Calculated properties

r2SCAN run on InGaZnO4 (amorphous, quench rate = 3 K/ps), O atom (bonded to 2 In and 1 Ga; 2.89 Å from the defect) at an O vacancy (charge +2; the missing O was bonded to 2 In, 1 Ga and 1 Zn; nearest metals In at 2.4 Å, In at 2.5 Å, Zn at 2.5 Å, Ga at 2.9 Å and Ga at 3.4 Å) (remark: not checked against measurements; a learned potential made the glass; without the cell's charged background, about 0.2 eV higher per unit of positive charge; with the core hole its sign may differ) finished: initial-state O 1s binding-energy shift (relative to its element's mean in the defect-free film) = -0.11 eV, initial-state O 1s binding-energy shift (relative to the same atom without the defect) = 0.32 eV